First-principles data

Formula & Space group & Case & Functional & Remark & Result \\
\hline
zincite (zinc(II) oxide) & - & potassium replacing zinc, defect charge -1, concentration 1e20 cm⁻³, carrier-phonon scattering not included & r2SCAN + T-matrix and Boltzmann transport & this method missed its lab check on dopants that give free carriers; the defect's scattering is probably a little low & mean phonon-defect scattering rate (1.5 THz) 11 ns⁻¹; mean phonon-defect scattering rate (2 THz) 92 ns⁻¹; mean phonon-defect scattering rate (3 THz) 55 ns⁻¹; mean phonon-defect scattering rate (4 THz) 44 ns⁻¹ \\
bixbyite In2O3 & Ia-3 & interstitial N, charge +3, no free-carrier scattering, 1e20 defects/cm³ & PBEsol (partly with r2SCAN force constants) + T-matrix and Boltzmann transport & the same calculation in r2SCAN missed its lab check on dopants that give free carriers; the defect's scattering is probably a little low; rough, as an atom is too loosely held to be harmonic & mean phonon-defect scattering rate (0.5 THz) 0.21 ns⁻¹; mean phonon-defect scattering rate (1 THz) 3.5 ns⁻¹; mean phonon-defect scattering rate (1.5 THz) 22 ns⁻¹; mean phonon-defect scattering rate (2 THz) 100 ns⁻¹; mean phonon-defect scattering rate (3 THz) 110 ns⁻¹; mean phonon-defect scattering rate (4 THz) 100 ns⁻¹ \\